Within PBEsol+DMFT, Cr substituting for Ge in spinel Ni<sub>2</sub>GeO<sub>4</sub> (1-in-4 replacement) is found to have a max. long-lived d moment (PM state) of 1.919 Bohr magnetons and a largest instantaneous d-shell magnetic moment of 2.240 Bohr magnetons. Within r²SCAN, Pd substituting for Cu in Mg<sub>3</sub>Y<sub>3</sub>Cu<sub>2</sub>Zn (#157) (1-in-6 replacement) is found to have a density of states N(E) averaged over approximately E<sub>F</sub> ± 0.4 eV of 0.715 states/eV per atom.